DFT results

* wurtzite boron phosphide (space group P63mc), B monovacancy: r2SCAN with HSE06 band edges (remark: further charges may be stable) unpaired electron count at charge 0 1, unpaired electron count at charge -1 0.00, unpaired electron count at charge -2 1
* AgAlP2S6 (space group Fdd2), Al vacancy: r2SCAN with HSE06 band edges (remark: further charges may be stable) unpaired electron count at charge 0 1, unpaired electron count at charge -3 0.00